DFT results

- cristobalite-like GeSe2 in #122: r2SCAN+D4 density 4.68 g cm⁻³, formation energy ΔEcp relative to the most competing phases -33 meV per atom [experiment: GeSe2 (amorphous): density 4.16 g/cm³ (293 K)]